With PBEsol+D3, we obtain for Li2CdGeSe4 (I-42m) an average electron effective mass of 0.39 m0. With r2SCAN, we obtain for BeCd3S2Te2 (Fmm2) an average electron effective mass of 0.17 m0.